DFT results

Within transition-state theory on r2SCAN+rVV10, the reaction B-O + HF → B-F + H-O of one molecule with one B-O bond in borosilicate glass with four B to 15 Si (modelled as Si30B8O72) (at one 1.36 Å bond picked as typical, with the attacked B bonded to 3 O, and the leaving O to 1 B and 1 Si at an angle of 143° to the bond) (remark: not checked against measurements; the glass is a bond-switching model; may be several orders of magnitude too high; no tunnelling or back reaction) is found to have a log10 of the rate constant in s⁻¹ (once the molecule is beside the bond, 25 °C) of -4.8 and a log10 of the rate per bond in s⁻¹ (in equilibrium with the gas at 1 bar, 25 °C) of -5.2.

The vacancy-O pair (Vac_Ga–O_As) in cubic gallium arsenide (charge -1, spin 1/2, about Cs symmetry, nucleus: Ga with 4 As at 2.44 to 2.47 Å, 2.44 Å from the atom with the most spin, mean of 2 alike) was studied in PBEsol on HSE06 geometries (remark: the isotropic part lacks core polarization), where its isotropic ⁶⁹Ga hyperfine coupling a equals -12.6 MHz and its axial ⁶⁹Ga hyperfine coupling b (A∥ = a + 2b) equals 1.63 MHz.

Within hybrid DFT (HSE06), an O vacancy with 2 Al in place of Zr and Hf beside it near the interface of orthorhombic Hf0.5Zr0.5O2(100) on amorphous SiO2 (0.7 Å into the orthorhombic Hf0.5Zr0.5O2 from interface 1) (remark: one site in one model; includes a wider rearrangement of the stack; this method missed its lab check) is found to have a transition level above valence band of orthorhombic Hf0.5Zr0.5O2 (0/-2) of 5.36 eV.

An Al vacancy defect (Vac_Al) in Al2Ti in Cmmm, orthorhombic (the 4j Al site, with the a axis shorter than b) was studied in RPBE + defect scattering theory (remark: not checked against measurements), where its residual resistivity in the dilute limit (averaged over directions) equals 27.1 μΩ cm per at.%.